LAK on r2SCAN geometries run on amorphous InGaZnO₄ quenched at 270 K/ps, O atom (bonded to 1 In and 2 Ga; 2.46 Å from the defect) at interstitial H (charge -1; as H on metal; nearest metals Ga at 1.7 Å, In at 2.3 Å, Ga at 2.5 Å, Ga at 2.6 Å and Zn at 3.1 Å) (remark: such values missed their lab check; a learned potential made the glass; usually not the lowest form at this charge) finished: electric quadrupole coupling constant C_Q of the O-17 nucleus = 5.76 MHz